First-principles data

- PdIrV6 (#200): r2SCAN unscreened free-carrier plasma energy ħω_p 3.24 eV, energy of the lowest-lying plasmon 10.66 eV, plasmonic FOM (−Re ε/Im ε) at 633 nm 0.33, solar absorptance of an opaque sample 33 %, luminous transmittance of a 10 nm thick film 13 %, interband ε_2 averaged over 800–2500 nm 69